First-principles data

compound	symmetry	theory	E_form [eV/atom]
SnGe3C6	I-4m2	DFT (PBEsol)	0.88